{"compound": "amorphous HfO2 with 6.7 OH per nm²", "system": "surface Hf atom (bonded to 6 O, and to O of the adsorbate; 3.3 Å below the adsorbate-free surface's top heavy atom) beside intact adsorbed EtOH, coverage 0.84 per nm²", "method": "r²SCAN ΔSCF on r²SCAN+rVV10 geometries", "remark": "its lab check passed, but had no case like this; one small patch, and a learned potential made the glass; less sure for a transition metal in a compound", "core-level Hf 4f7/2 binding-energy shift (relative to the substrate's own line) [eV]": 0.28, "initial-state part of the Hf 4f7/2 shift (relative to the substrate's own line) [eV]": 0.18, "final-state (screening) part of the Hf 4f7/2 shift (relative to the substrate's own line) [eV]": 0.10}